DFT results

| Compound | Case | Functional | Remark | Quadrupole coupling C_Q of ⁶⁷Zn [MHz] |
|---|---|---|---|---|
| low-density amorphous InGaZnO₄ (4.75 g/cm³) | Zn atom (bonded to 4 O at 1.85 to 2.05 Å), non-defective cell, melt-quench realization 6 | r2SCAN with semicore states | such values missed their lab check; a learned potential made the glass; the sign means little, as η is near 1 | -33.4 |